In-Ga-Zn oxide (amorphous, 4:1:1 metal atomic ratio), In atom (bonded to 5 O at 2.08 to 2.37 Å), defect-free, melt-quenched sample 6 by r²SCAN with semicore states (remark: such values missed their lab check, which had only other elements; a learned potential made the glass) → quadrupole coupling C_Q of ¹¹⁵In -300 MHz
a-InZnO (In:Zn = 2:1), In atom (bonded to 5 O at 2.04 to 2.18 Å), defect-free, melt-quenched sample 5 by r²SCAN with semicore states (remark: such values missed their lab check, which had only other elements; a learned potential made the glass; the sign means little, as η is near 1) → quadrupole coupling C_Q of ¹¹⁵In 208 MHz
amorphous InGaZnO4 of low density (5.53 g/cm³), In atom (bonded to 5 O; 2.36 Å from the defect) at an O vacancy (charge +2; the missing O was bonded to 1 In, 1 Ga and 2 Zn; nearest metals Zn at 1.5 Å, Ga at 2.3 Å, In at 2.4 Å, Ga at 3.2 Å and Zn at 3.3 Å) by r²SCAN (remark: such values missed their lab check, which had only other elements; a learned potential made the glass) → quadrupole coupling C_Q of ¹¹⁵In 384 MHz, field-gradient asymmetry η 0.28
a-InGaO (In:Ga = 1:2), In atom (bonded to 5 O; 2.87 Å from the defect) at interstitial H (charge +1; as a hydroxyl; nearest metals Ga at 2.5 Å, In at 2.6 Å, Ga at 2.6 Å, In at 2.7 Å and In at 2.9 Å) by HSE06 on r²SCAN geometries (remark: such values missed their lab check, which had only other elements; a learned potential made the glass) → quadrupole coupling C_Q of ¹¹⁵In 231 MHz
In-Ga-Zn oxide (amorphous, 5:1:6 metal atomic ratio), In atom (bonded to 6 O at 2.07 to 2.31 Å), defect-free, melt-quenched sample 6 by LAK on r²SCAN geometries (remark: such values missed their lab check, which had only other elements; a learned potential made the glass) → quadrupole coupling C_Q of ¹¹⁵In -202 MHz
a-InZnO (In:Zn = 5:1), In atom (bonded to 5 O at 2.07 to 2.20 Å), defect-free, melt-quenched sample 3 by r²SCAN with semicore states (remark: such values missed their lab check, which had only other elements; a learned potential made the glass; the sign means little, as η is near 1) → quadrupole coupling C_Q of ¹¹⁵In 143 MHz
a-InGaO (In:Ga = 3:1), In atom (bonded to 5 O; 3.11 Å from the defect) at an O vacancy (charge +2; the missing O was bonded to 3 In and 1 Ga; nearest metals Ga at 2.0 Å, In at 2.3 Å, In at 2.7 Å, In at 2.8 Å and In at 3.1 Å) by HSE06 on r²SCAN geometries (remark: such values missed their lab check, which had only other elements; a learned potential made the glass) → quadrupole coupling C_Q of ¹¹⁵In 275 MHz
In-Ga-Zn oxide (amorphous, 2:1:1 metal atomic ratio), In atom (bonded to 4 O and 1 H; to 6 O without the defect; 2.07 Å from the defect) at an O vacancy holding two H (charge +2; as one H on metal and a hydroxyl; the missing O was bonded to 1 In, 2 Ga and 1 Zn; nearest metals Ga at 1.7 Å, Zn at 2.0 Å, In at 2.2 Å, Ga at 2.9 Å and In at 3.8 Å) by HSE06 on r²SCAN geometries (remark: such values missed their lab check, which had only other elements; a learned potential made the glass) → quadrupole coupling C_Q of ¹¹⁵In 206 MHz
In-Ga-Zn oxide (amorphous, 10:1:1 metal atomic ratio), In atom (bonded to 6 O; 3.17 Å from the defect) at interstitial H (charge +1; as a hydroxyl; nearest metals In at 2.7 Å, In at 2.7 Å, In at 2.7 Å, In at 3.2 Å and In at 3.2 Å) by r²SCAN (remark: such values missed their lab check, which had only other elements; a learned potential made the glass; the structure isn't a minimum in HSE06; the sign means little, as η is near 1) → quadrupole coupling C_Q of ¹¹⁵In 310 MHz, field-gradient asymmetry η 0.95
In-Ga-Zn oxide (amorphous, 3:1:2 metal atomic ratio), In atom (bonded to 5 O; to 6 O without the defect; 2.63 Å from the defect) at an O vacancy (charge +2; the missing O was bonded to 2 In and 1 Zn; nearest metals Zn at 2.2 Å, In at 2.6 Å, In at 2.6 Å, Zn at 2.9 Å and In at 3.1 Å) by HSE06 on r²SCAN geometries (remark: such values missed their lab check, which had only other elements; a learned potential made the glass) → quadrupole coupling C_Q of ¹¹⁵In -298 MHz
In-Ga-Zn oxide (amorphous, 5:1:3 metal atomic ratio), In atom (bonded to 5 O; 3.84 Å from the defect) at interstitial H (charge -1; as H on metal; nearest metals Zn at 1.7 Å, Zn at 1.9 Å, In at 2.3 Å, Ga at 2.4 Å and Zn at 3.1 Å) by r²SCAN (remark: such values missed their lab check, which had only other elements; a learned potential made the glass; usually not the lowest form at this charge) → quadrupole coupling C_Q of ¹¹⁵In 301 MHz, field-gradient asymmetry η 0.59
In-Ga-Zn oxide (amorphous, 2:3:1 metal atomic ratio), In atom (bonded to 6 O at 2.10 to 2.47 Å), defect-free, melt-quenched sample 8 by LAK on r²SCAN geometries (remark: such values missed their lab check, which had only other elements; a learned potential made the glass) → quadrupole coupling C_Q of ¹¹⁵In 224 MHz
In-Ga-Zn oxide (amorphous, 1:3:6 metal atomic ratio), In atom (bonded to 5 O at 2.02 to 2.20 Å), defect-free, melt-quenched sample 7 by LAK on r²SCAN geometries (remark: such values missed their lab check, which had only other elements; a learned potential made the glass) → quadrupole coupling C_Q of ¹¹⁵In 165 MHz
a-InZnO (In:Zn = 1:3), In atom (bonded to 5 O at 2.06 to 2.19 Å), defect-free, melt-quenched sample 7 by r²SCAN with semicore states (remark: such values missed their lab check, which had only other elements; a learned potential made the glass) → quadrupole coupling C_Q of ¹¹⁵In 193 MHz
a-InZnO (In:Zn = 1:2), In atom (bonded to 6 O; 3.37 Å from the defect) at interstitial H (charge +1; as a hydroxyl; nearest metals Zn at 2.4 Å, Zn at 2.5 Å, Zn at 2.6 Å, Zn at 2.7 Å and In at 2.7 Å) by LAK on r²SCAN geometries (remark: such values missed their lab check, which had only other elements; a learned potential made the glass) → quadrupole coupling C_Q of ¹¹⁵In 270 MHz
a-InGaO (In:Ga = 2:1), In atom (bonded to 6 O; to 5 O without the defect; 3.28 Å from the defect) at interstitial H (charge -1; as a hydroxyl; nearest metals Ga at 2.5 Å, In at 2.5 Å, In at 2.9 Å, In at 2.9 Å and Ga at 2.9 Å) by LAK on r²SCAN geometries (remark: such values missed their lab check, which had only other elements; a learned potential made the glass; metals trap two of the electrons, and in HSE06 such forms are almost never as stable as charge +1; includes a lasting rearrangement of the glass) → quadrupole coupling C_Q of ¹¹⁵In -332 MHz
a-InZnO (In:Zn = 1:1), In atom (bonded to 6 O; 3.60 Å from the defect) at an O vacancy (charge 0; the missing O was bonded to 2 In and 2 Zn; nearest metals In at 1.7 Å, In at 2.0 Å, Zn at 2.1 Å, Zn at 2.5 Å and In at 3.6 Å) by r²SCAN (remark: such values missed their lab check, which had only other elements; a learned potential made the glass) → quadrupole coupling C_Q of ¹¹⁵In -200 MHz, field-gradient asymmetry η 0.80
In-Ga-Zn oxide (amorphous, 3:1:1 metal atomic ratio), In atom (bonded to 5 O; 3.74 Å from the defect) at an O vacancy with one H 3.9 Å away (charge -1; as H on metal; the missing O was bonded to 2 In and 1 Zn; the metals nearest to the vacant site are Ga at 1.1 Å, Zn at 1.8 Å, Zn at 2.0 Å, In at 3.3 Å and Zn at 3.4 Å) by HSE06 on r²SCAN geometries (remark: such values missed their lab check, which had only other elements; a learned potential made the glass; it may ionize in a larger cell; metals trap two of the electrons, and in HSE06 such forms are almost never as stable as charge +1) → quadrupole coupling C_Q of ¹¹⁵In 322 MHz
In-Ga-Zn oxide (amorphous, 1:2:1 metal atomic ratio), In atom (bonded to 5 O at 2.01 to 2.19 Å), defect-free, melt-quenched sample 5 by r²SCAN with semicore states (remark: such values missed their lab check, which had only other elements; a learned potential made the glass) → quadrupole coupling C_Q of ¹¹⁵In 259 MHz
a-InGaO (In:Ga = 1:1), In atom (bonded to 6 O; 3.61 Å from the defect) at interstitial H (charge -1; as H on metal; nearest metals Ga at 1.8 Å, In at 1.9 Å, In at 3.0 Å, In at 3.6 Å and In at 3.7 Å) by r²SCAN (remark: such values missed their lab check, which had only other elements; a learned potential made the glass; usually not the lowest form at this charge; includes a lasting rearrangement of the glass) → quadrupole coupling C_Q of ¹¹⁵In 242 MHz, field-gradient asymmetry η 0.45
a-InGaO (In:Ga = 1:5), In atom (bonded to 6 O; 3.97 Å from the defect) at interstitial H (charge -1; as a hydroxyl; nearest metals Ga at 2.2 Å, Ga at 2.3 Å, Ga at 2.3 Å, Ga at 2.6 Å and Ga at 2.7 Å) by LAK on r²SCAN geometries (remark: such values missed their lab check, which had only other elements; a learned potential made the glass; metals trap two of the electrons, and in HSE06 such forms are almost never as stable as charge +1; includes a lasting rearrangement of the glass) → quadrupole coupling C_Q of ¹¹⁵In 171 MHz
In-Ga-Zn oxide (amorphous, 3:2:1 metal atomic ratio), In atom (bonded to 6 O at 2.06 to 2.41 Å), defect-free, melt-quenched sample 8 by LAK on r²SCAN geometries (remark: such values missed their lab check, which had only other elements; a learned potential made the glass) → quadrupole coupling C_Q of ¹¹⁵In -248 MHz
non-crystalline In2O3, In atom (bonded to 5 O; 3.72 Å from the defect) at interstitial H (charge +1; as a hydroxyl; nearest metals In at 2.5 Å, In at 2.6 Å, In at 2.7 Å, In at 2.8 Å and In at 2.9 Å) by r²SCAN (remark: such values missed their lab check, which had only other elements; a learned potential made the glass) → quadrupole coupling C_Q of ¹¹⁵In 220 MHz, field-gradient asymmetry η 0.89
a-InZnO (In:Zn = 1:5), In atom (bonded to 6 O; 2.88 Å from the defect) at interstitial H (charge +1; as a hydroxyl; nearest metals Zn at 2.4 Å, Zn at 2.4 Å, Zn at 2.5 Å, Zn at 2.8 Å and Zn at 2.8 Å) by r²SCAN (remark: such values missed their lab check, which had only other elements; a learned potential made the glass) → quadrupole coupling C_Q of ¹¹⁵In -147 MHz, field-gradient asymmetry η 0.34
In-Ga-Zn oxide (amorphous, 1:1:2 metal atomic ratio), In atom (bonded to 6 O; 3.72 Å from the defect) at an O vacancy holding one H (charge -1; as H on metal; the missing O was bonded to 1 In and 3 Zn; nearest metals Zn at 1.7 Å, In at 1.8 Å, Zn at 2.2 Å, Zn at 2.5 Å and Zn at 3.5 Å) by LAK on r²SCAN geometries (remark: such values missed their lab check, which had only other elements; a learned potential made the glass; it may ionize in a larger cell; metals trap two of the electrons, and in HSE06 such forms are almost never as stable as charge +1) → quadrupole coupling C_Q of ¹¹⁵In -325 MHz